First-principles data

At the r2SCAN level, a platinum substitutional on magnesium in ordered Mg$_{0.25}$Zn$_{0.75}$Se (space group P$\bar{4}$3m) (ordered alloy) (remark: this charge state isn't settled) shows a nearest-neighbour Pt–Se distance, charge state +2 of 2.46 angstrom, a distance of the Pt atom from the lattice site, charge +2 of 0.02 angstrom, a nearest-neighbour Pt–Se distance, charge state +1 of 2.50 angstrom and a distance of the Pt atom from the lattice site, charge +1 of 0.00 angstrom.

At the DD-RSH-CAM level, Pt on Sb's site in orthorhombic Sb2Se3 (space group Pnma) (on the 4c site with 6 Se neighbours at a mean 2.95 Å) shows a nearest-neighbour Pt–Se distance, charge state +3 of 2.44 angstrom, a distance of the Pt atom from the lattice site, charge +3 of 0.64 angstrom, a nearest-neighbour Pt–Se distance, charge state -1 of 2.43 angstrom, a distance of the Pt atom from the lattice site, charge -1 of 1.10 angstrom, a nearest-neighbour Pt–Se distance, charge state -3 of 2.43 angstrom and a distance of the Pt atom from the lattice site, charge -3 of 1.84 angstrom.